## SrTiSi₂O₇ in Cmcm, #63, Fe substitutional on Si, 1/8 substitution
r²SCAN results
total spin magnetic moment of the cell: 4 μB
maximum spin magnetic moment on a single atom: 3.031 μB

## YbSn₃(111) slab in Pm3̄m, #221, d_slab = 5.3 Å
r2SCAN+D3(BJ) results
work function Φ: 3.58 eV

## In₄Ga₃As₇ in Cm, #8, Hg substitutional on In (site 3 of 4), 1/12 substitution
r2SCAN+rVV10 results
remark: doubtful: it includes the strain energy of another functional's geometry
substitution energy E_sub: 1.39 eV

## Hf₂CN₄(112̄0) slab in P3̄m1, #164, d_slab = 5.3 Å
mTASK results
ionization potential: 4.59 eV

## Hf2PdSi2 in C2/m
PET-OMat-S (machine-learned potential) results
shear modulus (VRH average): 70.21 GPa
Hill Young's modulus E_H: 183.7 GPa
ν_H: 0.308
v_L (polycrystal): 4.959 km s⁻¹
transverse acoustic velocity v_T in polycrystalline form: 2.611 km s⁻¹
Debye temperature (elastic): 339.7 K

## MgCdZnSe₃ in P3m1, #156, In substitutional on Zn (site 2 of 2), 1/6 substitution
GGA-PBEsol results
remark: doubtful
total spin magnetic moment of the cell: 0.107 μB
maximum spin magnetic moment on a single atom: 0.022 μB

## KSrBr₃ in Cmcm, #63
MS-B86bl results
harmonic average of the effective mass of holes over crystal directions: 1.447 m_e

## Nb3WS8 in Cm, Ta substituting for Nb (site 3 of 3), 1 in 12
r2SCAN+rVV10 results
remark: doubtful: the cells may differ in a second way, such as a distortion that only some of them made, so their differences needn't come from the stated change
DOS within ~0.4 eV of E_F: 0.491 states/eV per atom